Calculated properties

Q: What does LAK with a full core hole on r2SCAN geometries give for an O atom (neighbours Ga at 1.89 Å (which has 4 O), Ga at 2.04 Å (5 O), Zn at 2.08 Å (4 O), Zn at 2.16 Å (4 O); 3.71 Å from the defect) at an O vacancy (charge +2; the missing O was bonded to 1 Ga and 2 Zn; nearest metals Zn at 2.3 Å, Zn at 3.0 Å, Ga at 3.4 Å, Zn at 3.5 Å and Ga at 3.6 Å) in amorphous-phase InGaZnO₄ (spectrum broadened by 1 eV, photon energies calibrated using the experimental ZnO peak) (remark: such values missed their lab check; a learned potential made the glass; includes a lasting rearrangement of the glass)?
A: The O K-edge onset energy (σ = 0.25 Mb) is 532.27 eV, the centroid energy of the O K-edge absorption spectrum between 528 and 548 eV is 538.38 eV, the energy position of peak 1 of 2 in the O K-edge X-ray absorption near-edge structure is 534.8 eV and the O K-edge absorption peak energy (2nd of 2 peaks) is 541.2 eV.

Task: estimate the r2SCAN with a full core hole result for a hydroxyl's O at interstitial H (charge +1) in amorphous In-Ga-Zn oxide (In:Ga:Zn = 5:1:6) (remark: such values missed their lab check; a learned potential made the glass; some sites include a lasting rearrangement of the glass).
Answer: O K-edge onset (σ = 0.25 Mb, 1 eV broadening, calibrated to expt. ZnO peak, avg. of 16 sites) 533.16 eV, minimum O K-edge absorption onset over 16 sites (cross-section threshold 0.25 Mb, 1 eV broadening, calibrated to the measured ZnO peak) 532.60 eV, highest O K-edge XAS onset energy among 16 sites (at a cross section of 0.25 Mb, broadened by 1 eV, aligned to the experimental ZnO peak) 533.66 eV, 1σ scatter of the O K-edge XAS onset over 16 sites 0.34 eV, O K-edge XANES onset at 0.25 Mb (mean of the 8 sites with 2 In and 1 Zn nearest neighbours, broadened by 1 eV, energy scale aligned to the measured ZnO peak) 533.08 eV and O K-edge XANES onset at 0.25 Mb (mean of the 5 sites with 1 In and 2 Zn nearest neighbours, broadened by 1 eV, energy scale aligned to the measured ZnO peak) 533.25 eV

Q: What does r2SCAN with half a core hole give for an O atom (neighbours Zn at 1.91 Å (which has 4 O), Zn at 2.04 Å (5 O), In at 2.12 Å (6 O)) in a-InGaZnO (In:Ga:Zn = 4:2:3) (quenched structure 4 without defects, reorganized into a lower-energy form, spectrum broadened by 1 eV, energy scale aligned using the measured ZnO peak) (remark: such values missed their lab check; a learned potential made the glass)?
A: The O K-edge onset energy (σ = 0.25 Mb) is 531.20 eV, the centroid energy of the O K-edge absorption spectrum between 528 and 548 eV is 538.60 eV, the energy position of peak 1 of 4 in the O K-edge X-ray absorption near-edge structure is 534.7 eV, the O K-edge absorption peak energy (2nd of 4 peaks) is 537.1 eV, the photon energy at the 3rd of 4 O K-edge absorption maxima is 540.0 eV and the energy position of peak 4 of 4 in the O K-edge X-ray absorption near-edge structure is 546.4 eV.